Simulation summary

With r2SCAN+rVV10, we obtain for hexagonal CaAgP(10-10) on tetragonal BaZrN2(001) a work of separation of 1.15 J/m², a shortest interatomic distance across the interface of 2.12 Å and an interface dipole potential step ΔV of 1.76 eV.
With r2SCAN+rVV10, we obtain for R-3 CaPtF6(11-20) on Pm-3m BaSnO3(100) a work of separation of 0.708 J/m², a shortest interatomic distance across the interface of 2.06 Å and an interface dipole potential step ΔV of 1.44 eV.
Calculations on cubic GaP(110) on rhombohedral CaSnO3(01-12) with r2SCAN+rVV10 yield a work of separation of 1.23 J/m², a shortest interatomic distance across the interface of 1.91 Å and an interface dipole potential step ΔV of 1.76 eV.
Calculations on trigonal Li2CeP2(0001) on rhombohedral InSe(0001) with r2SCAN+rVV10 yield a work of separation of 0.395 J/m², a shortest interatomic distance across the interface of 2.64 Å and an interface dipole potential step ΔV of -0.652 eV.
With r2SCAN+rVV10, we obtain for cubic Al(111) on rhombohedral Ag3AsSe3(11-20) (remark: this method failed a lab check: work of separation) a work of separation of 1.04 J/m².
Calculations on Cu(111) bonded to BaWO4(101) with r2SCAN+rVV10 (remark: this method failed a lab check: a work of adhesion's change between two substrates) yield a work of separation of 0.490 J/m², a metal–substrate work of adhesion W_a (not exceeding 2σ_metal) of 0.486 J/m² and a contact angle of 138 °.
Calculations on cubic YP(100) on cubic TiC(100) with r2SCAN+rVV10 yield a work of separation of 1.14 J/m², a shortest interatomic distance across the interface of 1.86 Å and a ΔΦ (YP relative to TiC) of -0.445 eV.
Calculations on cubic Na(100) on cubic NbC(100) with r2SCAN+rVV10 yield a work of separation of 0.781 J/m², a shortest interatomic distance across the interface of 2.46 Å and a ΔΦ (Na relative to NbC) of -1.07 eV.
With r2SCAN+rVV10, we obtain for cubic AgCl(110) on rhombohedral CaSnO3(10-14), lattice match 3 a work of separation of 1.06 J/m², a shortest interatomic distance across the interface of 2.20 Å and an interface dipole potential step ΔV of -0.0970 eV.
Calculations on SnPS3 in bilayer form with r2SCAN+rVV10 (remark: this method failed a lab check: work of separation) yield a work of separation of 0.216 J/m².
Calculations on Ag(001) on Zr-ended CaZrO3(010) (orthorhombic perovskite structure) with r2SCAN+rVV10 (remark: this method failed a lab check: a work of adhesion's change between two substrates) yield a work of separation of 0.900 J/m², a metal–substrate work of adhesion W_a (not exceeding 2σ_metal) of 0.900 J/m² and a contact angle of 108 °.
Calculations on rhombohedral Bi3Se4(0001) on cubic AlSb(111)B with r2SCAN+rVV10 (remark: this method failed a lab check: work of separation) yield a work of separation of 0.700 J/m².
Calculations on hexagonal ZnS(0001)A on trigonal La2O3(0001) with r2SCAN+rVV10 yield a work of separation of 1.03 J/m², a shortest interatomic distance across the interface of 1.99 Å and an interface dipole potential step ΔV of 1.76 eV.
With r2SCAN+rVV10, we obtain for cubic Li2Se(111) on tetragonal HfO2(101) a work of separation of 0.715 J/m², a shortest interatomic distance across the interface of 1.87 Å and an interface dipole potential step ΔV of -1.09 eV.
With r2SCAN+rVV10, we obtain for monoclinic La2SiO5(100) on cubic SrO(100) a work of separation of 1.15 J/m², a shortest interatomic distance across the interface of 2.42 Å and an interface dipole potential step ΔV of 0.0767 eV.
Calculations on hexagonal PbI2(0001) [4H polytype] on cubic BP(110) with r2SCAN+rVV10 yield a work of separation of 0.196 J/m², a shortest interatomic distance across the interface of 3.64 Å and an interface dipole potential step ΔV of -0.0979 eV.